{"formula": "monoclinic ScGeSbTe4", "sg": "Cm", "xc": "hybrid DFT (HSE06)", "a [Å]": 13.71, "length of lattice vector b [Å]": 5.967, "lattice constant c [Å]": 12.07, "conventional unit-cell parameter β [°]": 117.8}
{"formula": "ZnAl2Te4", "sg": "I-4", "case": "Cd substituting for Zn, 1 in 5", "xc": "hybrid DFT (HSE06)", "a [Å]": 6.071, "lattice constant c [Å]": 11.88, "mean dopant–neighbour distance over the 4 closest atoms [Å]": 2.826, "relative variation of the volume per atom [%]": 1.220}
{"formula": "A15 V3Pt", "sg": "Pm-3n", "case": "Fe substituting for Pt, 1 in 8", "xc": "DFT (r2SCAN)", "a [Å]": 4.764, "mean dopant–neighbour distance over the 12 closest atoms [Å]": 2.598, "relative variation of the volume per atom [%]": -1.229}
{"formula": "HgGeSb2", "sg": "I-42d", "xc": "DFT (r2SCAN)", "a [Å]": 6.382, "lattice constant c [Å]": 12.38, "ρ [g/cc]": 6.805, "average distance from each atom to its closest neighbor [Å]": 2.705, "shortest interatomic contact [Å]": 2.671}
{"formula": "rhombohedral HfZr2Ti5N8", "sg": "R3m", "case": "N-site C (CN) (site 3 of 8), 4.17% C-doped", "xc": "DFT (r2SCAN)", "a [Å]": 3.094, "lattice constant c [Å]": 60.47, "mean dopant–neighbour distance over the 6 closest atoms [Å]": 2.113, "relative variation of the volume per atom [%]": 0.297}
{"formula": "Ti4GeSi", "sg": "P4/mcc", "xc": "DFT (r2SCAN)", "a [Å]": 6.158, "lattice constant c [Å]": 4.996, "ρ [g/cc]": 5.123, "average distance from each atom to its closest neighbor [Å]": 2.585, "shortest interatomic contact [Å]": 2.498}
{"formula": "kesterite-type Cu2ZnSnS4", "case": "Cu-site As (AsCu) (site 1 of 2), 1/8 substitution", "xc": "DFT (r2SCAN)", "a [Å]": 5.413, "lattice constant c [Å]": 11.15, "mean dopant–neighbour distance over the 4 closest atoms [Å]": 2.530, "relative variation of the volume per atom [%]": 2.896}
{"formula": "hexagonal LaPt6Ga4", "sg": "P-6m2", "case": "Ga-site Li (LiGa) (9-fold site), 1/12 substitution", "xc": "DFT (r2SCAN)", "a [Å]": 7.296, "lattice constant c [Å]": 3.953, "mean dopant–neighbour distance over the 9 closest atoms [Å]": 2.540, "relative variation of the volume per atom [%]": -1.091}